Within transition-state theory on optB88-vdW//r²SCAN+rVV10, the reaction O-[C3H9Si]* + HfCpCl3 → O-Hf(C5H5)Cl2* + [C3H9Si]Cl (HfCpCl3 = trichloro(cyclopentadienyl)hafnium) at a full inhibitor layer of (dimethylamino)trimethylsilane (bound by SiMe3(NMe2) + H* → SiC3H9* + C2H7N; 2.5 per nm²) on amorphous HfO2 with 6.7×10¹⁴ OH/cm² (1.19 nm² slab cell, gas phase at 10 Pa) (remark: not checked against measurements; from a constrained structure, not a true saddle; one patch of a glass that a learned potential made; the products lie above the transition state; with estimated vibrations) is found to have a Arrhenius activation energy of the reaction from the adsorbed state (250 °C) of 0.72 eV, a log10 of the rate constant of the reaction from the adsorbed state in s⁻¹ (250 °C) of 5.0 and a log10 of the reaction probability per collision (250 °C) of -4.8.
The reaction O-H* + HfI4 → O-HfI3* + HI on amorphous SiO2 with 4.1 OH per nm² (1.45 nm² cell, gas at 10 Pa) was studied in transition-state theory on rev-vdW-DF2//r²SCAN+rVV10 (remark: this method missed its lab check on sticking probabilities; one patch of a glass that a learned potential made; the adsorbed and transition states count from slightly different forms of the surface; the slab has a lower form), where its Arrhenius activation energy of the reaction from the adsorbed state (250 °C) equals 0.38 eV and its log10 of the rate constant of the reaction from the adsorbed state in s⁻¹ (250 °C) equals 10.1.
The reaction Mo(CO)6 → Mo(CO)5* + CO at a full inhibitor layer of (dimethylamino)dimethyl(octyl)silane (bound by SiMe2(nOct)(NMe2) + H* → SiC10H23* + C2H7N; 2.7 per nm²) on amorphous Al2O3 with 7.2 OH per nm² (1.11 nm² cell, gas at 10 Pa) was studied in transition-state theory on ωB97M-V//r²SCAN+rVV10 (remark: not checked against measurements; from a constrained structure, not a true saddle; one patch of a glass that a learned potential made; the slab has a lower form; with estimated vibrations), where its Arrhenius activation energy of the reaction from the adsorbed state (250 °C) equals 6.48 eV, its log10 of the rate constant of the reaction from the adsorbed state in s⁻¹ (250 °C) equals -50.2 and its log10 of the reaction probability per collision (250 °C) equals -60.3.
The reaction Ru(chd)(CO)3 → C9H7O3Ru* + H* (by C-H scission; Ru(chd)(CO)3 = tricarbonyl(1,3-cyclohexadiene)ruthenium) at a full inhibitor layer of acetylacetone (enol) (bound by Hacac → C5H7O2* + ½ H2; 2.5 per nm²), less one molecule per cell, on bare Ru(0001) (1.57 nm² cell, gas at 10 Pa) was studied in transition-state theory on rev-vdW-DF2//r²SCAN+rVV10 (remark: not checked against measurements; with estimated vibrations), where its Arrhenius activation energy of the reaction from the adsorbed state (250 °C) equals 1.18 eV, its log10 of the rate constant of the reaction from the adsorbed state in s⁻¹ (250 °C) equals 1.7, its log10 of the reverse rate constant in s⁻¹ (250 °C) equals 5.2 and its log10 of the reaction probability per collision (250 °C) equals 0.0.
Within transition-state theory on rev-vdW-DF2//r²SCAN+rVV10, the reaction Mo(NtBu)2(NMe2)2 → Mo(NtBu)2(NMe2)* + NMe2* (Mo(NtBu)2(NMe2)2 = bis(tert-butylimido)bis(dimethylamido)molybdenum) at a full inhibitor layer of acetylacetone (enol) (bound by Hacac → C5H7O2* + ½ H2; 2.7 per nm²), less one molecule per cell, on bare W(110) surface (1.48 nm² slab cell, gas phase at 10 Pa) (remark: not checked against measurements; its electronic state is in doubt; with estimated vibrations) is found to have a Arrhenius activation energy of the reaction from the adsorbed state (250 °C) of 0.72 eV, a log10 of the rate constant of the reaction from the adsorbed state in s⁻¹ (250 °C) of 6.2 and a log10 of the forward rate per site in s⁻¹, ignoring the reverse reaction (250 °C) of -10.7.
Within transition-state theory on ωB97M-V//r²SCAN+rVV10, the reaction FC6H4NH2 → C6H5FN* + H* (by N-H scission, opening one of the surface's Si-N bonds) on a-Si3N4 with 4.3 NH2/nm² and 4.3 NH/nm² (1.16 nm² slab cell, gas phase at 10 Pa) (remark: r2SCAN+rVV10 missed its lab check on sticking probabilities; a lower path may exist; its edge-sharing tetrahedra may be unusually reactive; one patch of a glass that a learned potential made; the adsorbed and transition states count from slightly different forms of the surface; the slab has a lower form) is found to have a Arrhenius activation energy of the reaction from the adsorbed state (250 °C) of 1.57 eV, a log10 of the rate constant of the reaction from the adsorbed state in s⁻¹ (250 °C) of -3.0 and a log10 of the forward rate per site in s⁻¹, ignoring the reverse reaction (250 °C) of -8.5.
Within transition-state theory on rev-vdW-DF2//r²SCAN+rVV10, the reaction [C2H2N3]* + Ru(EtCp)2 → EtCp* + [C2H2N3]Ru(EtCp)* (Ru(EtCp)2 = bis(ethylcyclopentadienyl)ruthenium) at a full inhibitor layer of 1,2,4-triazole (bound by triazole → C2H2N3* + ½ H2; 5.6 per nm²), less one molecule per cell, on clean TiN(100) surface (1.78 nm² slab cell, gas phase at 10 Pa) (remark: not checked against measurements; a lower path may exist; from a constrained structure, not a true saddle; with estimated vibrations) is found to have a Arrhenius activation energy of the reaction from the adsorbed state (250 °C) of 5.75 eV, a log10 of the rate constant of the reaction from the adsorbed state in s⁻¹ (250 °C) of -41.9 and a log10 of the reaction probability per collision (250 °C) of -52.8.
Within transition-state theory on r²SCAN+rVV10, the reaction HfCp(NMe2)3 → C11H22HfN3* + H* (by C-H scission; HfCp(NMe2)3 = (cyclopentadienyl)tris(dimethylamido)hafnium) at a full inhibitor layer of trichloro(propyl)silane (bound by Si(nPr)Cl3 → SiC3H7Cl2* + Cl*; 2.0 per nm²) on bare Cu(111) surface (1.48 nm² slab cell, gas phase at 10 Pa) (remark: not checked against measurements; the inhibitors move aside, over an unknown barrier; with estimated vibrations) is found to have a Arrhenius activation energy of the reaction from the adsorbed state (250 °C) of 0.74 eV, a log10 of the prefactor of the reaction from the adsorbed state in s⁻¹ (250 °C) of 12.7, a log10 of the rate constant of the reaction from the adsorbed state in s⁻¹ (250 °C) of 5.6 and a log10 of the reaction probability per collision (250 °C) of -6.4.
Within transition-state theory on r²SCAN+rVV10, the reaction Ru(EtCp)2 → C14H17Ru* + H* (by C-H scission; Ru(EtCp)2 = bis(ethylcyclopentadienyl)ruthenium) on bare Mo(110) surface (1.12 nm² slab cell, gas phase at 10 Pa) (remark: this method missed its lab check on sticking probabilities; crowded by its periodic images; the adsorbed molecule has a nearly broken bond) is found to have a Arrhenius activation energy of the reaction from the adsorbed state (250 °C) of 0.26 eV, a log10 of the prefactor of the reaction from the adsorbed state in s⁻¹ (250 °C) of 13.5 and a log10 of the rate constant of the reaction from the adsorbed state in s⁻¹ (250 °C) of 11.0.
Within transition-state theory on optB88-vdW//r²SCAN+rVV10, the reaction O-H* + HfCl4 → O-HfCl3* + HCl at a full inhibitor layer of acetic acid (bound by AcOH + OH* → C2H3O2* + H2O; 3.4 per nm²), less one molecule per cell, on amorphous WO3 with 4.1 × 10¹⁴ OH/cm² (model of W native oxide) (1.46 nm² slab cell, gas phase at 10 Pa) (remark: not checked against measurements; a structure isn't fully relaxed; one patch of a glass that a learned potential made; with estimated vibrations) is found to have a Arrhenius activation energy of the reaction from the adsorbed state (250 °C) of 0.85 eV and a log10 of the rate constant of the reaction from the adsorbed state in s⁻¹ (250 °C) of 5.0.
Within transition-state theory on HSE06-D3(BJ)//r²SCAN+rVV10, the reaction O-H* + MoCl5 → O-MoCl4* + HCl at a full inhibitor layer of bis(dimethylamino)dimethylsilane (bound by SiMe2(NMe2)2 + H* → SiC4H12N* + C2H7N; 2.3 per nm²), less one molecule per cell, on hydroxylated monoclinic ZrO2(-111), with 4.5 bridging OH per nm² (1.33 nm² cell, gas at 10 Pa) (remark: not checked against measurements; with estimated vibrations) is found to have a Arrhenius activation energy of the reaction from the adsorbed state (400 °C) of 1.95 eV, a log10 of the rate constant of the reaction from the adsorbed state in s⁻¹ (400 °C) of -1.0, a log10 of the reverse rate constant in s⁻¹ (400 °C) of 2.7 and a log10 of the reaction probability per collision (400 °C) of 0.0.
The reaction C4H10O3P* + H2 → BuPO3H2 + H* at a full inhibitor layer of butylphosphonic acid (bound by BuPO3H2 + OH* → PC4H10O3* + H2O; 4.7 per nm²) on amorphous Ta2O5 with 4.7 OH per nm² (1.27 nm² cell, gas at 10 Pa) was studied in transition-state theory on optB88-vdW//r²SCAN+rVV10 (remark: r2SCAN+rVV10 missed its lab check on layers' densities and losses; one patch of a glass that a learned potential made; the reference surface relaxed to a lower form; the slab has a lower form), where its Arrhenius activation energy of the reaction from the adsorbed state (250 °C) equals 0.90 eV, its log10 of the rate constant of the reaction from the adsorbed state in s⁻¹ (250 °C) equals 2.7, its Arrhenius activation energy of desorption of the gaseous product (250 °C) equals 2.09 eV, its log10 of the rate constant of desorption of the gaseous product in s⁻¹ (250 °C) equals 1.2 and its log10 of the reaction probability per collision (250 °C) equals -21.7.